Computed values

Within r2SCAN with HSE06's shift, amorphous Te₅₀As₂₆Ga₂₄ (remark: a learned potential made the glass) is found to have a refractive index at 1550 nm of 3.712.
Within r2SCAN with HSE06's shift, amorphous Se₄₉Sb₃₈Ge₁₃ (remark: a learned potential made the glass) is found to have a refractive index at 1550 nm of 3.805.